r2SCAN+U gives VMnK2O5 [Ima2, No. 46] an E_form of -2.12 eV/atom.